First-principles data

With optB86b-vdW on r2SCAN geometries, we obtain for vacancy-mediated migration of chromium in ditantalum carbide (P-3m1) (replacing tantalum, with a tantalum-site vacancy as its partner) (remark: not checked against measurements; activation energies built on it missed their lab check) a migration barrier (within the (001) plane) of 2.93 eV, a upper bound on the migration barrier (in all three dimensions) of 4.58 eV and a top of the highest hop in which the guest moves (above the lowest guest-vacancy pair) of 2.89 eV.
With r2SCAN, we obtain for an O atom (bonded to 2 In, 1 Ga and 1 Zn at 1.85 to 2.58 Å) in non-crystalline In–Ga–Zn oxide with [In]:[Ga]:[Zn] = 2:1:2 (defect-free, melt-quenched sample 6) (remark: such values missed their lab check; a learned potential made the glass) a quadrupole coupling C_Q of ¹⁷O of 3.64 MHz and a field-gradient asymmetry η of 0.69.
With DD-PBE0 on HSE06 geometries, we obtain for a lanthanum atom occupying a hafnium lattice site neighboring a missing oxygen atom (La(Hf)–v(O)) in o-hafnium(IV) oxide (Pca2_1) (charge 0, spin 1/2, on the O site with 3 Hf at a mean 2.10 Å, about C1 symmetry, nucleus: La with 7 O at 2.30 to 2.82 Å, part of the defect, 3.68 Å from the atom with the most spin) (remark: the electron may be partly the host's own) a net spin on the atom (in its Voronoi cell) of 0.205 electrons.
With LAK ΔSCF on r2SCAN geometries, we obtain for a Zn atom (neighbours O at 1.99, 2.00 and 2.01 Å; H at 1.61 Å; nearest metal Zn at 3.05 Å; 1.61 Å from the defect) at interstitial H (charge -1; as H on metal; nearest metals Zn at 1.6 Å, Zn at 1.8 Å, Zn at 2.5 Å, In at 2.9 Å and Zn at 3.3 Å) in non-crystalline In-Zn oxide of metal composition In:Zn = 1:2 (remark: not checked against measurements; a learned potential made the glass; usually not the lowest form at this charge; without the cell's charged background, about 0.2 eV higher per unit of positive charge) a core-level Zn 2p binding-energy shift (relative to its element's mean in the defect-free film) of -0.02 eV.
Calculations on the band of the antisymmetric deformation of CH3 bonded to C (6 modes per cell) at the reacting site after the step O-H* + Hf(OEt)4 → O-Hf(OEt)3* + EtOH on α-cristobalite SiO2(101) surface with 4.9 single silanol groups per nm² (1.6 nm² per periodic cell) with PBEsol (remark: not checked against measurements; the product may have lower forms; rough, from few k-points) yield an infrared intensity (per cell, summed over both in-plane directions) of 21 km/mol.
Calculations on an isolated slab with 6 metal-atom layers built from bulk ferroelectric Pca21 Hf0.5Zr0.5O2 in the (001) orientation (polar c axis, alternate Hf and Zr layers, 1 × 2 in-plane cell, OH⁻/H⁺ passivation (2 of each, OH⁻ on the positive face, H⁺ on the negative face), 2 Lu-for-Hf substitution and 1 O vacancy per 53 Å² cell, dopants in the outermost cation plane at the negative face) with LDA on r2SCAN+rVV10 geometries (remark: the same calculation in r2SCAN+rVV10 missed its lab check; includes a rearrangement of a face with the dopants in the middle) yield a segregation energy from the film's middle (negative if favorable) of -0.334 eV per Lu.
Calculations on the reaction O-H* + (O)2SiCl2* → (O)3SiCl* + HCl (later ligand exchange; following O-H* + SiCl4 → O-SiCl3* + HCl and then O-H* + O-SiCl3* → (O)2SiCl2* + HCl; the grafted Si is bonded to two O of the surface) on hydroxylated α-Al2O3(0001) surface with 15.3 nm⁻² of bridging OH (A_cell = 1.37 nm²) with r2SCAN+rVV10 yield a change in the cell's outward dipole (after the step, with any gaseous product gone, from the surface before the step) of 0.24 e Å.
With HSE06 on r2SCAN geometries, we obtain for an O atom (bonded to 2 In and 1 Ga; 3.01 Å from the defect) at interstitial H (charge -1; as H on metal; nearest metals In at 1.9 Å, In at 1.9 Å, Ga at 2.6 Å, In at 3.2 Å and Ga at 3.3 Å) in amorphous In-Ga oxide (In:Ga = 2:1) (remark: such values missed their lab check; a learned potential made the glass; usually not the lowest form at this charge; includes a lasting rearrangement of the glass) a quadrupole coupling C_Q of ¹⁷O of 5.62 MHz.